Simulation summary

formula & symmetry & functional & remark & result \\
\hline
Na3Ir4Ge4 & I-43m, cubic & r2SCAN meta-GGA & - & mean atomic volume 19.4 Å³/atom \\
ThMn2Si2 & I4/mmm & r2SCAN, from the Fermi surface & - & ⟨ħω_p⟩ 2.37 eV \\
MoC (molybdenum monocarbide) & I4_1md, tetragonal & r2SCAN meta-GGA & - & mean atomic volume 10.3 Å³/atom \\
Ti3PtN & I4/mcm, tetragonal & r2SCAN+rVV10 & - & degree of current spin polarization (negative when minority-spin dominated) 0.0 %; rms Fermi velocity 2.73 10⁵ m/s; smallest principal value of the plasma frequency tensor 1.87 eV; ρλ product 24.2 10⁻¹⁶ Ω m²; ρλ along the best axis 15.1 10⁻¹⁶ Ω m²; worst-axis ρλ product 34.5 10⁻¹⁶ Ω m² \\
LiPdZnGe & F-43m, cubic & r2SCAN meta-GGA & - & total magnetic moment per atom 0.00 μ_B/atom \\
NaSiBO4 & P6_3, hexagonal & r2SCAN+rVV10 & - & min. optical phonon freq. (Γ point) 74 1/cm; wavenumber of the highest vibrational mode at the Brillouin zone center with TO–LO splitting 1182 1/cm \\
needle-like strontium hafnium selenide & Pnma, orthorhombic & r2SCAN+rVV10 & without LO-TO splitting & highest-frequency Γ mode without LO–TO splitting 235 1/cm \\
BaSe3 (barium triselenide) & P-42_1m, tetragonal & r2SCAN+rVV10 & - & me* 0.57 m_e \\